According to r2SCAN, AgPt₂F₁₁ in I4/mcm, #140 has a DOS(E_F) of 0.68 per eV per atom.